Computed values

- Ga5IrRu4 (P4/mmm): r2SCAN volume-normalised absorption cross-section of a small spherical particle in water over 400–700 nm 18 μm²/μm³, volume-normalised absorption cross-section of a small spherical particle in water over 700–1350 nm 10 μm²/μm³